Computed values

formula; symmetry; case; theory; remark; result
α-Al2O3; #167; (Ga_Al–C_O) defect complex, charge 0, C1 symmetry; RPBE at r2SCAN's lattice; -; length of the defect's C-Ga bond 1.891 Å
HfF4(100); -; ligand transfer F* + CH3COOH → CH3COO* + HF, which hands CH3COO to a top Hf atom (originally bonded to 6 F), 1.52 nm² cell; r2SCAN+rVV10; not checked against measurements; "adsorption energy before reaction (negative if bound) -1.91 eV; ΔE from separated reactants to adsorbed products, prior to desorption -1.06 eV; overall reaction energy for the lowest-energy surface structure found, separated reactants to separated products -0.82 eV"
NbSi2; P6222; Pd migration by the vacancy mechanism, on Si's site, paired with a vacancy of Si; optB86b-vdW on r2SCAN geometries; the same calculation in r2SCAN missed its lab check; activation energy of diffusion at a fixed vacancy concentration 0.58 eV
MgAl2O4 spinel; Fd-3m; interstitial Fe, in the growth that favours it most, with chemical potentials relative to the elements of 0 eV for Fe; r2SCAN with HSE06 band edges; "a lower state may be missing; the defect may not keep this charge in a larger cell; an unsure finite-size correction; not checked against measurements"; defect formation energy at the valence band maximum (q = +5) -4.97 eV
cubic In2O3; -; Bi_In, C2-symmetric In site, charge +2, no free-carrier scattering, 1e20 defects/cm³; HSE06 (partly with r2SCAN force constants) + T-matrix and Boltzmann transport; "the same calculation in r2SCAN missed its lab check on dopants that give free carriers; the defect's scattering is probably a little low"; "phonon thermal conductivity at 300 K with mean free paths limited to 20 nm by boundary scattering 3.53 W/(m K); phonon thermal conductivity at 300 K with mean free paths limited to 100 nm by boundary scattering 5.71 W/(m K); phonon thermal conductivity at 300 K with mean free paths limited to 1000 nm by boundary scattering 9.41 W/(m K)"
Ga-Zn-O in the amorphous phase (Ga:Zn at. ratio 1:1); -; "O atom (bonded to 2 Ga and 1 Zn; 2.24 Å from the defect) at interstitial H (charge -1; as H on metal; nearest metals Ga at 1.5 Å, Zn at 2.8 Å, Zn at 2.9 Å, Ga at 3.1 Å and Ga at 3.2 Å)"; r²SCAN; "such values missed their lab check; a learned potential made the glass; usually not the lowest form at this charge"; "¹⁷O quadrupolar coupling constant C_Q 4.69 MHz; EFG asymmetry parameter η 0.80"
aqueous [Cu(H2P2O7)(H2O)2]⁻; -; "distorted T-shaped, singlet, ligand bound by 1 phosphoryl O, protonated at phosphoryl O ×2; ligand, in any protonation state: pyrophosphate"; B3LYP-D4/C-PCM with no outer waters; -; "O–H bond length for the most positively charged H 0.971 Å; ZPE correction 265.8 kJ mol⁻¹; CN(Cu) 3"
HBr/SnO2(110) (rutile, 7.0 molecules nm⁻² adsorbed on the clean surface); -; reaction HBr(g) → HBr(surface, split or whole), 1.29 nm² cell; rev-vdW-DF2//r2SCAN+rVV10; "not checked against measurements; a rebuilt layer, which a real surface needn't reach; sensitive to the slab's thickness"; "avg. reaction energy, zero to current coverage -1.40 eV; mean differential reaction energy over the coverage step from 4.7 per nm² to this coverage -0.46 eV"